Calculated properties

| Crystal | Symmetry | Case | Method | net magnetic moment μ [Bohr magnetons per atom] |
|---|---|---|---|---|
| CoPd5 | R32 | at 3 GPa | LDA | 0.61 |
| Tb3ZrAs4 | Cmmm | - | HSE06 | 2.25 |
| RuCo2NiAl4 | P4/mmm | biaxially strained by -2.4% in the (100) plane | HSE03 | 0.20 |
| vanadium trifluoride | Pm-3m | 90° spiral magnetic order | LDA | 0.00 |